cubic Cu(111) on an orthorhombic CaB2O4(101) substrate | r2SCAN+rVV10 | shortest distance across: 1.98 Å | interface dipole: 1.09 eV
hexagonal Mg(10-10) on a cubic LaMg3(100) substrate | r2SCAN+rVV10 | work of separation: 1.55 J/m² | shortest distance across: 2.88 Å | contact potential: 0.426 eV
amorphous Si1O1.45N0.36 on GaN | r²SCAN (remark: a learned potential made the glass) | insulator density: 2.41 g/cm³ | insulator's optical permittivity: 2.47
P-3m1 HfS2(0001) on C2/c SrSiO3(10-1) | r2SCAN+rVV10 | work of separation: 0.548 J/m² | shortest distance across: 2.08 Å | interface dipole: 1.26 eV
cubic Ir(111) on a rhombohedral Bi2GeTe4(0001) substrate | r2SCAN+rVV10 | shortest distance across: 2.57 Å | interface dipole: 0.985 eV
cubic Hg3S2Cl2(100) on a cubic BaSnO3(100) substrate | r2SCAN+rVV10 | work of separation: 0.724 J/m² | shortest distance across: 2.09 Å | interface dipole: 2.87 eV
orthorhombic ZrSi2(001) on a monoclinic ZrO2(110) substrate | r2SCAN+rVV10 (remark: this method failed a lab check: work of separation) | work of separation: 1.43 J/m²
rhombohedral RbSmO2(10-14)/tetragonal CuGaSe2(101) junction, coincidence cell 2 | r2SCAN+rVV10 with HSE06 band edges (remark: 4f levels left out) | valence offset (film less substrate): -0.696 eV | conduction offset (film less substrate): 2.82 eV